Computed values

Within HSE06 on r2SCAN+rVV10 geometries, a free-standing (001) film of 6 cation layers cut from polar orthorhombic (Pca21) HfO2 (polar axis c, with 2 NH3 taken up on each face per 26 Å² cell, faces named by its polarization as cut) (remark: not checked against measurements; the film left that phase as it relaxed, and what it became depends on the search; rough, as the bare film leaves this phase) is found to have an energy change from the bare film (per NH3 taken up, negative if favorable) of -0.656 eV.
Within r²SCAN, a Zn atom (bonded to 3 O; to 4 O without the defect; 3.16 Å from the defect) at interstitial H (charge +1; as a hydroxyl; nearest metals Zn at 2.3 Å, In at 2.5 Å, Zn at 2.6 Å, In at 2.7 Å and Zn at 3.2 Å) in amorphous mixed oxide of indium, gallium and zinc in the atomic proportions 1:1:2 (remark: not checked against measurements; a learned potential made the glass; without the cell's charged background, about 0.2 eV higher per unit of positive charge; with the core hole its sign may differ) is found to have an initial-state Zn 1s binding-energy shift (relative to its element's mean in the defect-free film) of 0.55 eV and an initial-state Zn 1s binding-energy shift (relative to the same atom without the defect) of 0.43 eV.